Within HSE12s, a slab model of the (0001) surface of NiCu$_2$Al$_2$ (≈10-Å-thick layer with the outermost Al substituted by Mg, indices in the ordered crystal's lattice basis) is found to have a mean density of states in a window of roughly ±0.2 eV centred on E$_F$ of 0.295 states/eV per atom and a degree of spin polarisation around E$_F$ of -5.34 %.

Within HSE06, Sb substituting for Si (4-fold site) in La2AuCu4Si3 (C222) (1 in 9) (remark: doubtful: it includes the strain energy of another functional's geometry) is found to have a substitutional energy of -0.7 eV.

Within r2SCAN, tetragonal Pd$_2$AuGa$_2$ (P4/mbm, tetragonal) is found to have a mean density of states in a window of roughly ±0.2 eV centred on E$_F$ of 0.278 states/eV per atom.

the tetragonal Mg$_4$NiCu(101) surface (P4/mcc, tetragonal) (8.0 Å thin film) was studied in r2SCAN+rVV10, where its surface formation energy equals 1.2 J m-2.

Within MS-B86bl, tetragonal Nb$_3$Pd$_2$ (I4/mmm, tetragonal) is found to have a calculated band gap of 0.0 eV.

Within vdW-DF3-opt1, tetragonal Ba$_2$ScPd$_4$Sb$_3$ (P$\bar{4}$m2, tetragonal) is found to have a mean density of states in a window of roughly ±0.4 eV centred on E$_F$ of 0.577 states/eV per atom.

Within optB88-vdW, the monoclinic Hf$_2$RuSi$_2$(010) surface (C2/m, monoclinic) (8.0 Å thin film) (remark: doubtful: it includes the strain energy of another functional's geometry) is found to have a surface formation energy of 2.5 J m-2.

Within PBEsol, a neutral silicon-on-magnesium antisite in tetragonal Mg$_2$Pt$_4$AlSi$_3$ (P$\bar{4}$m2, tetragonal) (40-atom supercell, elemental reference states) is found to have a formation enthalpy of 2.1 eV.

Within r2SCAN, a barium substitutional on rubidium in orthorhombic RbTe (Pbam, orthorhombic) (substituted fraction x = 1/16) is found to have a length of lattice vector a of 5.926 angstrom, a cell length b of 11.22 angstrom, a unit-cell edge length c of 4.828 angstrom, a mean dopant–neighbour distance over the 11 closest atoms of 3.753 angstrom and a volume change per atom of -0.406 %.

Within PET-OMat-S (machine-learned potential), MgTl2SiTe2Se2 (C2) is found to have a transverse sound velocity v$_t$ of the polycrystalline aggregate of 1.204 km/s and an elastic Debye temperature θ$_D$ of 126.5 K.

Within SevenNet-0 (machine-learned potential), the neutral platinum vacancy (4-fold site) in tetragonal Ca$_2$Pt$_3$NiGe$_4$ (P$\bar{4}$m2, tetragonal) (30-atom supercell, elemental reference states) is found to have a formation enthalpy of 1.3 eV.

the hexagonal MgNi$_3$(0001) surface (P6$_3$/mmc, hexagonal) (6.2 Å thin film) was studied in PBEsol+DMFT, where its calculated band gap equals 0.0 eV.